## Bi/Sc co-doped SrTiO$_3$ perovskite (2 Bi replacing Sr and 2 Sc replacing Ti per 8 f.u.), one SQS cell, zero stress, Cc symmetry
r²SCAN+rVV10 results
remark: not checked against measurements
average length of the bonds to scandium: 2.068 angstrom
shortest Sc bond length: 2.021 angstrom
effective coordination number of Sc: 5.8
largest scandium shift from the ideal position: 0.15 angstrom
largest oxygen shift from the ideal position: 0.55 angstrom